We ran PET-OMat-S (machine-learned potential) on AlB2N3 (space group P3m1, No. 156) (under 2.5 GPa pressure) and found that its volume per atom is 7 Å³/atom.

We ran r2SCAN on WTi (space group Fd-3m, No. 227) and found that its volume per atom is 16 Å³/atom.

When AlGaBa2 (space group R3m, No. 160) (ε_biax = +3% in the (0001) plane) is calculated with PET-OMat-S (machine-learned potential), the volume per atom is 43 Å³/atom.

When Zn2MgCaSr2N4 (space group Amm2, No. 38) is calculated with PBEsol, the volume per atom is 17 Å³/atom.

When BeS (space group P-3m1, No. 164) is calculated with MACE-MPA-0+D3(BJ) (machine-learned potential), the volume per atom is 15 Å³/atom.

When Mg6S2Te3Se (space group P1, No. 1) is calculated with LDA, the volume per atom is 28 Å³/atom.

We ran r2SCAN+rVV10 on GaNiV (space group I4mm, No. 107) and found that its volume per atom is 12 Å³/atom.

We ran GFN1-xTB (tight binding) on Al3In2As3P2 (space group R3m, No. 160) (under 4.5 GPa pressure) and found that its volume per atom is 22 Å³/atom.